First-principles data

With diffusion Monte Carlo on cohesion (with LDA's fixed nodes, against r2SCAN), we obtain for orthorhombic Ca₃C₃Br₂ (space group Cmcm) a diffusion Monte Carlo correction to the cohesive energy of -0.07 eV per atom.

Calculations on Ba2BN2Br (space group R-3m) with diffusion Monte Carlo on cohesion (with LDA's fixed nodes, against r2SCAN) yield a diffusion Monte Carlo correction to the cohesive energy of -0.10 eV per atom.